formula & case & functional & remark & carbon 1s ionisation energy referred to the adsorbate-free surface's vacuum level after calibration against a single measured line [eV] \\
\hline
dried amorphous SiO2, with strained, exposed Si and 1.4 free OH per nm² & C atom (in CO2; bonded to 2 O, and to O of the surface) of reacted CO2 (inserted into a surface Si-O bond), coverage 0.69 per nm² & r²SCAN ΔSCF on r²SCAN+rVV10 geometries & its lab check passed, but had no case like this; one small patch, and a learned potential made the glass; the surface is metastable, as it has a lower form; other products may be lower; less sure, as electrons probably drifted into a level that the hole pulls down & 296.40 \\